According to DFT (r2SCAN), HfZrTaNb2N5 (space group Imm2, orthorhombic) (remark: doubtful: the cell and its end members may not have kept one structure) has a mixing enthalpy with respect to Imm2 Zr2TaNb2N5 and Imm2 Hf2TaNb2N5 of -0.498 meV per atom.